{"compound": "ZB indium(III) phosphide", "system": "Ga at the In position", "method": "DFT-HSE06", "shortest Ga–P separation, defect charge 0 [Å]": 2.41, "distance of the Ga atom from the lattice site, charge 0 [Å]": 0.01}